Calculated properties

formula & space group & theory & result \\
\hline
CuGeAsTe & R3m & r²SCAN+rVV10 & free path beyond which half of the heat is carried at 300 K by the Boltzmann equation in r2SCAN 65.0 nm; share of the heat-carrying phonons' scattering that is by four-phonon collisions at 300 K by the Boltzmann equation in r2SCAN 12.3 % \\
SrPbO2 & P21/m & r²SCAN+rVV10 & free path beyond which half of the heat is carried at 300 K by the Boltzmann equation in r2SCAN 23.9 nm; share of the heat-carrying phonons' scattering that is by four-phonon collisions at 300 K by the Boltzmann equation in r2SCAN 4.7 % \\
YWN$_{2}$ & Pnma & r2SCAN & free path beyond which half of the heat is carried at 300 K by the Boltzmann equation in r2SCAN 54.2 nm; share of the heat-carrying phonons' scattering that is by four-phonon collisions at 300 K by the Boltzmann equation in r2SCAN 2.8 % \\
GdRhTe & F-43m & r2SCAN & free path beyond which half of the heat is carried at 300 K by the Boltzmann equation in r2SCAN 18.9 nm; share of the heat-carrying phonons' scattering that is by four-phonon collisions at 300 K by the Boltzmann equation in r2SCAN 14.8 % \\
Ca2MnAs2 & Ibam & r²SCAN+rVV10 & free path beyond which half of the heat is carried at 300 K by the Boltzmann equation in r2SCAN 35.8 nm; share of the heat-carrying phonons' scattering that is by four-phonon collisions at 300 K by the Boltzmann equation in r2SCAN 6.9 % \\
Pr$_{2}$TiO$_{5}$ & Pnma & r2SCAN & free path beyond which half of the heat is carried at 300 K by the Boltzmann equation in r2SCAN 41.3 nm; share of the heat-carrying phonons' scattering that is by four-phonon collisions at 300 K by the Boltzmann equation in r2SCAN 5.5 % \\
Dy3CrO6 & R-3 & r2SCAN & free path beyond which half of the heat is carried at 300 K by the Boltzmann equation in r2SCAN 160.3 nm; share of the heat-carrying phonons' scattering that is by four-phonon collisions at 300 K by the Boltzmann equation in r2SCAN 2.1 % \\
HoMoN$_{2}$ & Pnma & r2SCAN & free path beyond which half of the heat is carried at 300 K by the Boltzmann equation in r2SCAN 75.4 nm; share of the heat-carrying phonons' scattering that is by four-phonon collisions at 300 K by the Boltzmann equation in r2SCAN 2.6 % \\
CeHf$_{7}$O$_{16}$ & P-1 & r2SCAN & free path beyond which half of the heat is carried at 300 K by the Boltzmann equation in r2SCAN 32.1 nm; share of the heat-carrying phonons' scattering that is by four-phonon collisions at 300 K by the Boltzmann equation in r2SCAN 6.4 % \\
BiZrRuO$_{6}$ & P312 & r2SCAN & free path beyond which half of the heat is carried at 300 K by the Boltzmann equation in r2SCAN 5.2 nm; share of the heat-carrying phonons' scattering that is by four-phonon collisions at 300 K by the Boltzmann equation in r2SCAN 17.8 % \\
ordered Ti$_{2}$In$_{0.5}$Al$_{0.5}$N & Pmma & r2SCAN & free path beyond which half of the heat is carried at 300 K by the Boltzmann equation in r2SCAN 36.7 nm; share of the heat-carrying phonons' scattering that is by four-phonon collisions at 300 K by the Boltzmann equation in r2SCAN 3.3 % \\
BS & P63/mmc & r²SCAN+rVV10 & free path beyond which half of the heat is carried at 300 K by the Boltzmann equation in r2SCAN 284.5 nm; mean lattice thermal conductivity with one isotope of each element at 300 K by the Boltzmann equation in r2SCAN 180.87 W/(m K); share of the heat-carrying phonons' scattering that is by four-phonon collisions at 300 K by the Boltzmann equation in r2SCAN 1.8 % \\
NdGaSb$_{2}$ & I-42d & r²SCAN+rVV10 & free path beyond which half of the heat is carried at 300 K by the Boltzmann equation in r2SCAN 21.9 nm; share of the heat-carrying phonons' scattering that is by four-phonon collisions at 300 K by the Boltzmann equation in r2SCAN 9.0 %; rise in the lattice thermal conductivity in r2SCAN with dispersion forces at 300 K with one isotope of each element 1.16 % \\
cubic spinel cobalt ferrite & - & r2SCAN & free path beyond which half of the heat is carried at 300 K by the Boltzmann equation in r2SCAN 104.2 nm; share of the heat-carrying phonons' scattering that is by four-phonon collisions at 300 K by the Boltzmann equation in r2SCAN 7.0 % \\
Ra$_{3}$Ga$_{3}$N$_{5}$ & C2/c & r2SCAN & free path beyond which half of the heat is carried at 300 K by the Boltzmann equation in r2SCAN 8.6 nm; share of the heat-carrying phonons' scattering that is by four-phonon collisions at 300 K by the Boltzmann equation in r2SCAN 7.9 % \\
PdCrTiO$_{6}$ & P4$_{2}$nm & r2SCAN & free path beyond which half of the heat is carried at 300 K by the Boltzmann equation in r2SCAN 22.2 nm; share of the heat-carrying phonons' scattering that is by four-phonon collisions at 300 K by the Boltzmann equation in r2SCAN 10.4 % \\
Pd$_{2}$InO$_{4}$ & I4$_{1}$/a & r2SCAN & free path beyond which half of the heat is carried at 300 K by the Boltzmann equation in r2SCAN 17.9 nm; share of the heat-carrying phonons' scattering that is by four-phonon collisions at 300 K by the Boltzmann equation in r2SCAN 12.6 % \\
HfSnO$_{3}$ & R-3 & r²SCAN+rVV10 & free path beyond which half of the heat is carried at 300 K by the Boltzmann equation in r2SCAN 155.6 nm; mean lattice thermal conductivity with one isotope of each element at 300 K by the Boltzmann equation in r2SCAN 13.21 W/(m K); share of the heat-carrying phonons' scattering that is by four-phonon collisions at 300 K by the Boltzmann equation in r2SCAN 5.3 % \\
EuY2O4 & Fd-3m & r2SCAN & free path beyond which half of the heat is carried at 300 K by the Boltzmann equation in r2SCAN 118.7 nm; share of the heat-carrying phonons' scattering that is by four-phonon collisions at 300 K by the Boltzmann equation in r2SCAN 2.8 % \\
ScPtBi & F-43m & r2SCAN & free path beyond which half of the heat is carried at 300 K by the Boltzmann equation in r2SCAN 87.2 nm; share of the heat-carrying phonons' scattering that is by four-phonon collisions at 300 K by the Boltzmann equation in r2SCAN 8.5 %; rise in the lattice thermal conductivity in r2SCAN at 300 K with one isotope of each element 0.31 % \\
rhombohedral C60 polymer (C) & R-3m & r²SCAN+rVV10 & free path beyond which half of the heat is carried at 300 K by the Boltzmann equation in r2SCAN 824.1 nm; mean lattice thermal conductivity with one isotope of each element at 300 K by the Boltzmann equation in r2SCAN 145.66 W/(m K); share of the heat-carrying phonons' scattering that is by four-phonon collisions at 300 K by the Boltzmann equation in r2SCAN 1.2 % \\
B-phase vanadium(IV) oxide & - & r2SCAN & free path beyond which half of the heat is carried at 300 K by the Boltzmann equation in r2SCAN 38.3 nm; share of the heat-carrying phonons' scattering that is by four-phonon collisions at 300 K by the Boltzmann equation in r2SCAN 8.3 % \\
Gd2MoO6 & C2/c & r2SCAN & free path beyond which half of the heat is carried at 300 K by the Boltzmann equation in r2SCAN 26.4 nm; share of the heat-carrying phonons' scattering that is by four-phonon collisions at 300 K by the Boltzmann equation in r2SCAN 4.7 % \\
ScTeS & Cmcm & r²SCAN+rVV10 & free path beyond which half of the heat is carried at 300 K by the Boltzmann equation in r2SCAN 30.6 nm; share of the heat-carrying phonons' scattering that is by four-phonon collisions at 300 K by the Boltzmann equation in r2SCAN 9.3 % \\